Simulation summary

Compound & Space group & Case & Theory & Remark & ω_max(Γ) [cm⁻¹] \\
\hline
SrTe2 & I4/mcm & - & DFT (r2SCAN) & without LO-TO splitting & 181 \\
Ta2FeCoPt4 & Cmmm & - & PET-OMat-S (machine-learned potential) & without LO-TO splitting & 217 \\
D019 Ni3Sn & - & +2.4% strain along [1-100], no Poisson relaxation & hybrid DFT (HSE06) & without LO-TO splitting & 255 \\
RbIBr2 & R-3m & on the lattice of KIBr2 & DFT (r2SCAN) & without LO-TO splitting & 171 \\